Simulation summary

gaseous TaF3(OH), name: trifluoro(hydroxo)tantalum | binary-encounter-Bethe (BEB) theory on G0W0 levels//ωB97X-D3(BJ) (remark: not checked against measurements) | peak electron-impact total ionization cross section (TICS) 9.81 Å² | peak position of the electron-impact ionization cross section 103 eV